DFT results

r2SCAN+rVV10 run on bilayer of GaSe-type Ga2SeTe (Se-Ga-Ga-Te from the bottom) with its upper layer shifted 5/12 of the cell's long diagonal from AbbA AbbA stacking, sites lettered from the bottom, anions in capitals, AbbA BccB is at 1/3 (remark: not checked against measurements) finished: E − E(AbbA BccB) = 9.82 meV per unit cell, vdW gap d_vdW (atomic plane to atomic plane) = 3.477 Å, Δφ (electrostatic potential in vacuum, above minus below) = 670.1 mV
HSE06-D3(BJ) on r2SCAN+rVV10 geometries run on parallel bilayer of GaSe-type AlSe on GaSe midway between AbbA BccB and AbbA CaaC stacking, sites lettered from the bottom, anions in capitals, strained to a common lattice (remark: not checked against measurements; sensitive to the layer spacing, which this method didn't relax) finished: E − E(AbbA BccB) = 19.58 meV per unit cell
r2SCAN+rVV10 run on parallel bilayer of GaSe-type AlS on GaS with its upper layer shifted 1/6 of the cell's long diagonal from AbbA AbbA stacking, sites lettered from the bottom, anions in capitals, strained to a common lattice, AbbA BccB is at 1/3 (remark: not checked against measurements) finished: E − E(AbbA BccB) = 36.54 meV per unit cell, vdW gap d_vdW (atomic plane to atomic plane) = 3.571 Å, Δφ (electrostatic potential in vacuum, above minus below) = 15.9 mV
optB86b-vdW run on bilayer of GaSe-type GaInS2 (S-In-Ga-S from the bottom) on GaSe-type GaInS2 (S-Ga-In-S from the bottom) in AbbA AbbA stacking, sites lettered from the bottom, anions in capitals (remark: not checked against measurements) finished: E − E(AbbA BccB) = 72.07 meV per unit cell, vdW gap d_vdW (atomic plane to atomic plane) = 3.620 Å
optB86b-vdW run on parallel bilayer of GaSe-type GaTe in AbbA AbbA stacking, sites lettered from the bottom, anions in capitals (remark: not checked against measurements; sensitive to the choice of valence shells) finished: E − E(AbbA BccB) = 90.35 meV per unit cell, vdW gap d_vdW (atomic plane to atomic plane) = 4.210 Å
DFT-LDA run on 2L GaSe (parallel, AbbA BccB → AbbA CaaC midpoint), at -4% biaxial strain, sites lettered from the bottom, anions in capitals (remark: not checked against measurements) finished: E − E(AbbA BccB) = 10.94 meV per unit cell, vdW gap d_vdW (atomic plane to atomic plane) = 3.315 Å
HSE06-D3(BJ) on r2SCAN+rVV10 geometries run on bilayer of GaSe-type GaInS2 (S-Ga-In-S from the bottom) on GaSe midway between AbbA BccB and AbbA CaaC stacking, sites lettered from the bottom, anions in capitals, strained to a common lattice (remark: not checked against measurements; sensitive to the layer spacing, which this method didn't relax) finished: E − E(AbbA BccB) = 22.39 meV per unit cell